Relaxed structures from a DFT study of the aqueous cleavage of the Si-F bond of Si(OH)3-F by OH⁻; no further explicit waters

They can include metastable forms and fragments. Learned potentials proposed many of the starting structures.

The reactants' complex (1 F, 4 H, 4 O and 1 Si atoms, charge -1, singlet), relaxed in B3LYP-D4 in a continuum of water:
10
pbc="F F F"
O 0.723 0.51 -1.203
Si -0.284 0.905 0.054
O -1.68 1.416 -0.664
O -0.508 -0.188 1.15
F 0.382 2.267 0.681
O 0.774 -2.487 1.007
H 1.553 0.065 -0.978
H -1.612 2.093 -1.354
H 0.377 -2.968 0.266
H 0.275 -1.613 1.041

The products' complex (1 F, 4 H, 4 O and 1 Si atoms, charge -1, singlet), relaxed in B3LYP-D4 in a continuum of water:
10
pbc="F F F"
O -0.766 1.129 1.01
Si -0.294 -0.152 0.084
O -0.939 0.298 -1.366
O -0.971 -1.556 0.627
F 2.893 1.147 -0.669
O 1.281 -0.435 0.067
H -0.491 1.134 1.938
H -0.79 -0.289 -2.121
H -1.936 -1.583 0.707
H 2.012 0.308 -0.277
